Compound & System & Functional & Result \\
\hline
adsorbate-free AlN(10-10) & etch step HF(g) → F (on 1 Al) + H (on 1 N) (HF splitting its H-F bond, starting over Al and N), 0.93 nm² supercell & r2SCAN+rVV10 & highest occupied level of the slab relative to the vacuum level before reaction -5.85 eV; E_LUMO − E_vac of the slab before reaction -2.73 eV; out-of-plane dipole change per cell with the reaction products still adsorbed (relative to the surface before reaction, positive outwards) -0.23 e Å \\
bare wurtzite ZnO(10-10) & etch step CH3F(g) → CH3 (on 1 O) + F (on 2 Zn) (CH3F breaking its C-F bond), 1.34 nm² cell & r2SCAN+rVV10 & highest occupied level of the slab relative to the vacuum level before reaction -5.91 eV; E_LUMO − E_vac of the slab before reaction -4.68 eV; change in outward dipole moment per cell from the initial surface to the transition state 0.13 e Å \\